Simulation summary

crystal	case	theory	remark	result
bare TiN(100)	reaction Mo(cht)(CO)3 → C10H7MoO3* + H* (by C-H scission, on the surface's metal atoms; Mo(cht)(CO)3 = tricarbonyl(cycloheptatriene)molybdenum) at a full inhibitor layer of 3-hexyne (bound by hexyne → C6H9* + ½ H2; 2.8 per nm²), 1.78 nm² cell, gas at 10 Pa	transition-state theory on rev-vdW-DF2//r2SCAN+rVV10	not checked against measurements; a product has no bond to the surface, and might desorb; with estimated vibrations	base-10 logarithm of the per-site net rate in s⁻¹ at 150 °C, assuming no competing reactions -26.8; base-10 logarithm of the per-site net rate in s⁻¹ at 250 °C, assuming no competing reactions -22.3; base-10 logarithm of the per-site net rate in s⁻¹ at 350 °C, assuming no competing reactions -19.2
bare W(110)	reaction [C6H5N]H* + Ta(NtBu)(NMe2)3 → [C6H5N]Ta(NtBu)(NMe2)2* + HNMe2 (Ta(NtBu)(NMe2)3 = (tert-butylimido)tris(dimethylamido)tantalum) at a full inhibitor layer of aniline (bound by aniline → C6H6N* + ½ H2; 2.7 per nm²), less one molecule per cell,, 1.48 nm² cell, gas at 10 Pa	transition-state theory on rev-vdW-DF2//r2SCAN+rVV10	not checked against measurements; from a constrained structure, not a true saddle; its electronic state is in doubt; with estimated vibrations	base-10 logarithm of the per-site net rate in s⁻¹ at 150 °C, assuming no competing reactions -2.6; base-10 logarithm of the per-site net rate in s⁻¹ at 250 °C, assuming no competing reactions -3.4; base-10 logarithm of the per-site net rate in s⁻¹ at 350 °C, assuming no competing reactions -4.0
pristine Cu(111)	reaction Ru(EtCp)2 → C14H17Ru* + H* (by C-H scission; Ru(EtCp)2 = bis(ethylcyclopentadienyl)ruthenium) at a full inhibitor layer of 1-hexene (bound by BuCHCH2 → C6H11* + ½ H2; 2.7 per nm²), 10 Pa gas pressure, 1.48 nm² cell	transition-state theory on r2SCAN+rVV10	not checked against measurements; an unconfirmed saddle; assumes that the H is carried off; with estimated vibrations	base-10 logarithm of the per-site net rate in s⁻¹ at 150 °C, assuming no competing reactions -7.3; base-10 logarithm of the per-site net rate in s⁻¹ at 250 °C, assuming no competing reactions -6.0; base-10 logarithm of the per-site net rate in s⁻¹ at 350 °C, assuming no competing reactions -5.1
amorphous HfO2 with 6.7 OH/nm²	reaction O-H* + Hf(NEtMe)4 → O-Hf(NEtMe)3* + HNEtMe (Hf(NEtMe)4 = tetrakis(ethylmethylamido)hafnium) at a full inhibitor layer of ethanol (bound by EtOH + OH* → C2H5O* + H2O; 5.9 per nm²), less one molecule per cell,, 10 Pa gas pressure, 1.19 nm² cell	transition-state theory on HSE06-D3(BJ)//r2SCAN+rVV10	not checked against measurements; crowded by its periodic images; one patch of a glass that a learned potential made; with estimated vibrations	base-10 logarithm of the per-site net rate in s⁻¹ at 150 °C, assuming no competing reactions -22.6; base-10 logarithm of the per-site net rate in s⁻¹ at 250 °C, assuming no competing reactions -19.7; base-10 logarithm of the per-site net rate in s⁻¹ at 350 °C, assuming no competing reactions -17.7
amorphous SiO2 with 4.1 OH/nm²	reaction O-H* + CoCp(CO)2 → O-Co(CO)2* + CpH (CoCp(CO)2 = dicarbonyl(cyclopentadienyl)cobalt) at a full inhibitor layer of bis(dimethylamino)dimethylsilane (bound by SiMe2(NMe2)2 + H* → SiC4H12N* + C2H7N; 2.1 per nm²), less one molecule per cell,, 10 Pa gas pressure, 1.45 nm² cell	transition-state theory on rev-vdW-DF2//r2SCAN+rVV10	not checked against measurements; one patch of a glass that a learned potential made; the reference layer relaxed to a lower form; the slab has a lower form; with estimated vibrations	base-10 logarithm of the per-site net rate in s⁻¹ at 150 °C, assuming no competing reactions -18.1; base-10 logarithm of the per-site net rate in s⁻¹ at 250 °C, assuming no competing reactions -14.7; base-10 logarithm of the per-site net rate in s⁻¹ at 350 °C, assuming no competing reactions -12.4
hydroxylated monoclinic ZrO2(-111), with 4.5 bridging OH per nm²	reaction O-H* + HfCl4 → O-HfCl3* + HCl at a full inhibitor layer of acetic acid (bound by AcOH + OH* → C2H3O2* + H2O; 4.5 per nm²), less one molecule per cell,, 1.33 nm² cell, gas at 10 Pa	transition-state theory on rev-vdW-DF2//r2SCAN+rVV10	not checked against measurements; with estimated vibrations	base-10 logarithm of the per-site net rate in s⁻¹ at 150 °C, assuming no competing reactions 3.9; base-10 logarithm of the per-site net rate in s⁻¹ at 250 °C, assuming no competing reactions 4.1; base-10 logarithm of the per-site net rate in s⁻¹ at 350 °C, assuming no competing reactions 4.1
pristine Ru(0001)	reaction C2H5S* + H2O → C2H6S + OH* at a full inhibitor layer of diethyl sulfide (bound by Et2S → C2H5S* + C2H5*; 2.5 per nm²), 10 Pa gas pressure, 1.57 nm² cell	transition-state theory on r2SCAN+rVV10	this method missed its lab check on layers' densities and losses; the loss may only thin the layer; the reference surface relaxed to a lower form	base-10 logarithm of the per-site net rate in s⁻¹ at 150 °C, assuming no competing reactions -15.7; base-10 logarithm of the per-site net rate in s⁻¹ at 250 °C, assuming no competing reactions -11.6; base-10 logarithm of the per-site net rate in s⁻¹ at 350 °C, assuming no competing reactions -8.8; base-10 logarithm of the per-site net rate in s⁻¹ at 450 °C, assuming no competing reactions -6.8
amorphous Si3N4 with 4.3 NH2 and 4.3 NH per nm²	reaction Ru(acac)2(CO)2 → RuC12H14O6* (in which the surface's Si-N bond parts; Ru(acac)2(CO)2 = bis(acetylacetonato)dicarbonylruthenium), 2.33 nm² cell, gas at 10 Pa	transition-state theory on r2SCAN+rVV10	this method missed its lab check on sticking probabilities; its edge-sharing tetrahedra may be unusually reactive; one patch of a glass that a learned potential made; the product can fall back, so it assumes a further step that takes 1 s; the slab has a lower form	base-10 logarithm of the per-site net rate in s⁻¹ at 150 °C, assuming no competing reactions -10.2; base-10 logarithm of the per-site net rate in s⁻¹ at 250 °C, assuming no competing reactions -9.6; base-10 logarithm of the per-site net rate in s⁻¹ at 350 °C, assuming no competing reactions -10.5; base-10 logarithm of the per-site net rate in s⁻¹ at 450 °C, assuming no competing reactions -11.3